Computed values

monoclinic NbAs2 (space group C2/m, No. 12) was studied in DFT (r2SCAN), where its shortest interatomic distance equals 2.448 Å.
Within DFT-PBEsol, cubic CuGaGe (space group F-43m, No. 216) (remark: without LO-TO splitting) is found to have a highest-frequency Γ mode without LO–TO splitting of 190 cm⁻¹.